DFT results

CsZn₄P₃ (P4/mmm) | r²SCAN+rVV10 | theoretical density: 4.82 g/cm³ | formation energy with respect to competing phases: -50 meV/atom | cohesion energy: 2.69 eV per atom
CsZnGaAs₂ (I-4m2) | r²SCAN+rVV10 | theoretical density: 5.42 g/cm³ | formation energy with respect to competing phases: -3 meV/atom | cohesion energy: 2.85 eV per atom
Na₂PtBr₆ (Fm-3m) | r²SCAN+rVV10 | theoretical density: 4.66 g/cm³ | formation energy with respect to competing phases: 87 meV/atom | cohesion energy: 2.84 eV per atom
RhAcN (P4/mmm) | DFT (r2SCAN) | theoretical density: 9.74 g/cm³ | formation energy with respect to competing phases: 12 meV/atom | cohesion energy: 5.50 eV per atom | DOS at EF: 0.42 per eV per atom
SrSi₆ON₈ (Imm2) | DFT (r2SCAN) | theoretical density: 3.36 g/cm³ | formation energy with respect to competing phases: 15 meV/atom | cohesion energy: 5.95 eV per atom
MnTe₂ (R-3m) | DFT (r2SCAN) | theoretical density: 6.12 g/cm³ | formation energy with respect to competing phases: 10 meV/atom | cohesion energy: 2.98 eV per atom | DOS at EF: 0.44 per eV per atom [measured: MnTe2 (Pa-3): density = 6.15 g/cm³ (from lattice constant)]
CsCr₂F₆ (Imma) | DFT (r2SCAN) | theoretical density: 4.06 g/cm³ | formation energy with respect to competing phases: 6 meV/atom | cohesion energy: 4.47 eV per atom | DOS at EF: 0.32 per eV per atom
Tl₂HfSe₃ (P2₁/m) | DFT (PBE) | theoretical density: 7.70 g/cm³ | formation energy with respect to competing phases: -8 meV/atom | cohesion energy: 3.94 eV per atom
V₂ZnC MAX phase | DFT (r2SCAN) | theoretical density: 6.31 g/cm³ | formation energy with respect to competing phases: 2 meV/atom | cohesion energy: 5.04 eV per atom | DOS at EF: 0.42 per eV per atom
SmMg₃Rh₂Hg₂ (P4/mmm) | DFT (r2SCAN) | theoretical density: 9.08 g/cm³ | DOS at EF: 0.35 per eV per atom
Ca₂Mg₁₅Al₂ (R-3m) | DFT (r2SCAN) | theoretical density: 1.81 g/cm³ | cohesion energy: 1.96 eV per atom | DOS at EF: 0.35 per eV per atom
Cr₅O₈ (P-1) | r²SCAN+U | theoretical density: 5.06 g/cm³ | DOS at EF: 0.062 per eV per atom
KCuP₂S₆ (P1) | DFT (r2SCAN) | theoretical density: 2.66 g/cm³ | formation energy with respect to competing phases: 17 meV/atom | cohesion energy: 3.46 eV per atom
chalcopyrite ZnGeAs₂ | DFT (r2SCAN) | theoretical density: 5.30 g/cm³ | formation energy with respect to competing phases: -61 meV/atom | cohesion energy: 3.00 eV per atom [measured: density = 5.32 g/cm³ (chalcopyrite)]
Heusler Ru₂FeSn | r²SCAN+rVV10 | theoretical density: 10.68 g/cm³ | formation energy with respect to competing phases: -44 meV/atom | cohesion energy: 5.57 eV per atom | DOS at EF: 0.46 per eV per atom
AlPO₄ (Cc) | DFT (r2SCAN) | theoretical density: 2.17 g/cm³ | formation energy with respect to competing phases: 8 meV/atom | cohesion energy: 5.91 eV per atom [measured: AlPO4 (trigonal, P3121): density = 2.566 g/cm³ (293 K)]
ZrFe6Sn6 (P6/mmm) | DFT (PBE) | theoretical density: 8.49 g/cm³ | cohesion energy: 4.28 eV per atom | DOS at EF: 0.39 per eV per atom
CoUO3 (Pnma) | r²SCAN+U | theoretical density: 9.61 g/cm³
NaCl-type ZrS | DFT (PBE) | theoretical density: 5.73 g/cm³ | cohesion energy: 6.02 eV per atom | DOS at EF: 0.69 per eV per atom
Sn₃Ge₂Br₈ (P3m1) | r²SCAN+rVV10 | theoretical density: 4.47 g/cm³ | formation energy with respect to competing phases: 51 meV/atom | cohesion energy: 2.99 eV per atom
TlOH (R-3m) | rev-vdW-DF2 | theoretical density: 7.26 g/cm³ [measured: TlOH (phase not stated): density = 7.44 g/cm³ (298 K)]
WOsPt (Pnma) | DFT (r2SCAN) | theoretical density: 21.18 g/cm³ | formation energy with respect to competing phases: 48 meV/atom | cohesion energy: 7.40 eV per atom | DOS at EF: 0.58 per eV per atom
Ba₄Mn₃N₆ (Pbcn) | DFT (r2SCAN) | theoretical density: 5.92 g/cm³ | formation energy with respect to competing phases: -24 meV/atom | cohesion energy: 4.41 eV per atom [measured: density = 5.94 g/cm³ (298 K, X-ray density, synchrotron powder XRD)]
chalcopyrite-type LiPN₂ | DFT (r2SCAN) | theoretical density: 2.95 g/cm³ | formation energy with respect to competing phases: -212 meV/atom | cohesion energy: 4.60 eV per atom